DFT results

Task: estimate the DFT-PBEsol result for orthorhombic KPbF$_3$ (No. 59).
Answer: calculated band gap 4.02 eV